ZnBe2S3 (space group Fdd2)
functional: a fit to the RPA's screening (on r²SCAN's bands)
inverse screening length: 1.31 Å⁻¹

BiMg2VO6 (space group Cmcm)
functional: a fit to the RPA's screening (on r²SCAN's bands)
inverse screening length: 1.34 Å⁻¹

CdMg₂Te₃ (space group Cmc2₁)
functional: a fit to the RPA's screening (on r²SCAN's bands)
inverse screening length: 1.10 Å⁻¹

P₇Pb (space group P2₁/c)
functional: a fit to the RPA's screening (on r²SCAN's bands)
inverse screening length: 1.22 Å⁻¹

CaGa₂S₄ (space group Imma)
functional: a fit to the RPA's screening (on r²SCAN's bands)
inverse screening length: 1.25 Å⁻¹

BaThN2 (space group P63/mmc)
functional: a fit to the RPA's screening (on r²SCAN's bands)
inverse screening length: 1.35 Å⁻¹

CuAu-I Ga₀.₅Al₀.₅As
functional: a fit to the RPA's screening (on r²SCAN's bands)
inverse screening length: 1.19 Å⁻¹

Se₂Sn (space group P2₁/c)
functional: a fit to the RPA's screening (on r²SCAN's bands)
inverse screening length: 1.12 Å⁻¹

Zr2TiO6 (space group Pbcn)
functional: a fit to the RPA's screening (on r²SCAN's bands)
inverse screening length: 1.47 Å⁻¹

CdInSbTe (space group R3m)
functional: a fit to the RPA's screening (on r²SCAN's bands)
inverse screening length: 1.11 Å⁻¹

palmierite-type O₈Sr₃V₂
functional: a fit to the RPA's screening (on r²SCAN's bands)
inverse screening length: 1.41 Å⁻¹

SiTe₃ (space group P2₁/c)
functional: a fit to the RPA's screening (on r²SCAN's bands)
inverse screening length: 1.08 Å⁻¹